Ti4WRu3 (P4/mmm), (110) surface, 10.8 Å film | PBEsol | surface energy 2.87 J/m²
ScZr7 (Immm), (100) surface, 7.8 Å film | HSE06 (remark: doubtful: it includes the strain energy of another functional's geometry) | surface energy 1.90 J/m²
Ti4Ga5Sn(110) surface (P4/m), 9.0 Å thick film | HSEsol (remark: doubtful: it includes the strain energy of another functional's geometry) | surface energy 2.19 J/m²
BaAu3Si (R3m), (11-20) surface, 6.8 Å film | r2SCAN (remark: doubtful: the cells may differ in a second way, such as a distortion that only some of them made, so their differences needn't come from the stated change) | surface energy 0.85 J/m²
WAlN2(11-20) surface (P3m1), 4.5 Å thick film | PBEsol | surface energy 1.93 J/m²
Fe3Pt2Ni(100) surface (C2/m), 6.4 Å thick film | PET-OMat-S (machine-learned potential) | surface energy 1.50 J/m²
LiP(010) surface (P2_1/c), 7.4 Å thick film | PET-MAD-S 1.6 (machine-learned potential) | surface energy 0.77 J/m²
Ta7V6(10-11) surface (R-3m), 4.3 Å thick film | r2SCAN+rVV10 | surface energy 3.20 J/m²
CoNi3Cu3 (R3m), (11-20) surface, 4.9 Å film | PBEsol | surface energy 2.43 J/m²
EuOF(0001) surface (R-3m), 12.8 Å thick film | WC (remark: doubtful: it includes the strain energy of another functional's geometry) | surface energy 1.02 J/m²
Au2AgZn(110) surface (P4/mmm), 4.2 Å thick film | WC (remark: doubtful: it includes the strain energy of another functional's geometry) | surface energy 1.30 J/m²
Sr2Ni2As2N(010) surface (C2/m), 9.9 Å thick film | r2SCAN | surface energy 1.03 J/m²
Fe4Co3PtNi2(010) surface (Amm2), 5.4 Å thick film | HSE06 (remark: doubtful: it includes the strain energy of another functional's geometry) | surface energy 1.91 J/m²
ordered Sr0.5Ca1.5Zn(101) surface (P4/mmm), 14.3 Å thick film | PET-OMAD-S (machine-learned potential) | surface energy 0.63 J/m²
Sr2MgNiIn6 (P-3m1), (10-10) surface, 6.0 Å film | r2SCAN | surface energy 0.67 J/m²
Ni2As(111) surface (Fm-3m), 12.5 Å thick film | LDA (remark: doubtful: it includes the strain energy of another functional's geometry) | surface energy 1.03 J/m²